Simulation summary

| Crystal | Method | Formation energy [eV atom⁻¹] | experimental value |
|---|---|---|---|
| wurtzite cadmium(II) sulfide | DFT (PBEsol) | -0.6 | formation enthalpy = -161.9 kJ/mol (single crystal, 298 K) |